Computed values

formula	space group	system	functional	outward relaxation of surface Au atoms relative to the slab center [Å]
MnAu	P4/mmm	(0 0 1) facet, outermost layer a half layer of Au, subsurface Mn	r2SCAN	-0.04